DFT results

formula	system	method	remark	result
the gas-phase addition Nb((CH3)3CN)(N(CH3)2)3 + CH3OH → Nb((CH3)3CNH)(N(CH3)2)3(CH3O)	-	transition-state theory with Eckart tunneling on r²SCAN-D4//ωB97X-D3(BJ)	not checked against measurements; may be far slower at low pressure	common logarithm of the high-pressure limiting rate coefficient in cm³ molecule⁻¹ s⁻¹ at 100 °C -15.4; common logarithm of the high-pressure limiting rate coefficient in cm³ molecule⁻¹ s⁻¹ at 200 °C -15.2; common logarithm of the high-pressure limiting rate coefficient in cm³ molecule⁻¹ s⁻¹ at 300 °C -15.1; common logarithm of the high-pressure limiting rate coefficient in cm³ molecule⁻¹ s⁻¹ at 400 °C -14.9
gas-phase ligand exchange Hf(N(CH3)2)3Cp + Zn(C2H5)2 → Hf(N(CH3)2)2(C2H5)Cp + Zn(N(CH3)2)(C2H5)	-	ωB97X-D3(BJ)	-	d(Hf-N) for the reacting bond of reactant 1 2.05 Å; first-reactant Mayer bond order for the Hf–N bond that undergoes reaction 1.04; first reactant's Hirshfeld charge on hafnium 0.63 e; reacting Zn-C bond distance in reactant 2 1.96 Å; Zn–C Mayer bond order in the second reactant (reacting bond) 0.97; Hirshfeld (stockholder) charge of zinc in the second reactant 0.48 e
supported Pd_4 cluster on 1L PtSe₂ (1T polytype)	lowest-energy isomer identified, without surface reaction	rev-vdW-DF2	the same calculation in r2SCAN+rVV10 missed its lab check; rests on an intact structure that is metastable against reacting with the surface	reaction energy for cluster(N) → cluster(N−1) + isolated adatom, all adsorbed 0.45 eV; ΔE of fission into supported clusters of size 2 and 2 0.72 eV
Si_C near the 4H-SiC(11̄00)/SiO₂ interface	4H-SiC side of interface 1, depth 0.7 Å, site with 4 Si neighbors	DFT (r2SCAN)	one site in one model; includes a wider rearrangement of the stack; the same calculation in HSE06 missed its lab check	(+2/+1) charge transition level above the VBM of 4H-SiC 0.19 eV
non-crystalline Ga-Zn oxide of metal composition Ga:Zn = 2:1	O atom (bonded to 2 Ga and 1 Zn at 1.85 to 1.96 Å), pristine, quenched model 4	DFT (r2SCAN)	such values missed their lab check; a learned potential made the glass	¹⁷O quadrupolar coupling constant C_Q 5.19 MHz; η_Q 0.62
the gas-phase dissociation NbF5(NCMe)⁻ (in loosely held pieces) → NbF4(NCMe)⁻ (rearranged) + F	NCMe: acetonitrile	ωB97M-V//ωB97X-D3(BJ)	not checked against measurements; the ion may have a lower form	0 K dissociation energy 4.73 eV
hydroxylated m-HfO₂(1̄11) with 2.3 terminal OH, 2.3 bridging OH and 2.3 H₂O per nm²	N atom (in C6H18N3Sn; bonded to 2 C and Sn, and to Hf of the surface) of the adsorbed product of the step O-H* + Sn(NMe2)4 → O-Sn(NMe2)3* + HNMe2, surface coverage 0.76 nm⁻²	r²SCAN ΔSCF on r²SCAN+rVV10 geometries	its lab check passed, but had no case like this; the product may have lower forms	N 1s core-level binding energy (CLBE, from the surface's pre-adsorption vacuum level, aligned to one measured peak) 403.03 eV
the gas-phase protolysis Ta(CH3)3(OH)Cl + H2O → Ta(CH3)3(OH)2 + HCl	-	ωB97M-V//ωB97X-D3(BJ)	this method missed its lab check on activation energies	activation enthalpy ΔH‡ at 298 K for the singlet pathway from isolated reactants 28.4 kJ mol⁻¹